Computed values

DFT (r2SCAN) gives a boron–boron defect pair (B_Be–B_Be) in α-BeO (q = 0) (remark: such values missed their lab check, which had only other elements) an initial-state shift in Be 1s core-electron binding energy (ΔCEBE) from its perfect-crystal value, for a single atom 2.2 Å from the defect center of 0.37 eV, an initial-state shift in Be 1s core-electron binding energy (ΔCEBE) from its perfect-crystal value, for a single atom 2.3 Å from the defect center of 0.44 eV, an initial-state ΔE_B(Be 1s), defective minus perfect crystal, for a single atom 2.7 Å from the defect centre (lower signed value of 2 site types there) of -0.33 eV, an initial-state chemical shift of the beryllium 1s binding energy, referenced to the perfect lattice, for the atom with the higher value of 2 distinct kinds lying 2.7 Å from the centre of the defect of -0.26 eV, an initial-state shift in Be 1s core-electron binding energy (ΔCEBE) from its perfect-crystal value, for a single atom 2.8 Å from the defect center of 0.19 eV and an initial-state shift in Be 1s core-electron binding energy (ΔCEBE) from its perfect-crystal value, for a single atom 2.9 Å from the defect center of 0.41 eV.